{"formula": "6-layer stack of BN in Ab Bc Ca Ab Ca Bc stacking", "case": "site order: bottom to top, uppercase = anion", "xc": "HSE06 on r2SCAN+rVV10 geometries", "remark": "not checked against measurements", "average electrostatic potential at the atoms of layer 2 relative to those of layer 1 (layers numbered from the bottom) [mV]": 134.5, "average electrostatic potential at the atoms of layer 3 relative to those of layer 2 (layers numbered from the bottom) [mV]": 119.7, "average electrostatic potential at the atoms of layer 4 relative to those of layer 3 (layers numbered from the bottom) [mV]": 114.4, "average electrostatic potential at the atoms of layer 5 relative to those of layer 4 (layers numbered from the bottom) [mV]": -115.3, "average electrostatic potential at the atoms of layer 6 relative to those of layer 5 (layers numbered from the bottom) [mV]": -134.1}
{"formula": "stack of 6 MoS2 monolayers in AbA BcB CaC BcB CaC BcB order", "case": "site order: bottom to top, uppercase = anion", "xc": "r2SCAN+rVV10", "remark": "not checked against measurements", "average electrostatic potential at the atoms of layer 2 relative to those of layer 1 (layers numbered from the bottom) [mV]": -46.3, "2D electron density gained by layer 2 from layer 1 beneath it [×10¹² cm⁻²]": 1.66, "average electrostatic potential at the atoms of layer 3 relative to those of layer 2 (layers numbered from the bottom) [mV]": -54.4, "2D electron density gained by layer 3 from layer 2 beneath it [×10¹² cm⁻²]": 1.77, "average electrostatic potential at the atoms of layer 4 relative to those of layer 3 (layers numbered from the bottom) [mV]": 54.3, "2D electron density gained by layer 4 from layer 3 beneath it [×10¹² cm⁻²]": -1.80}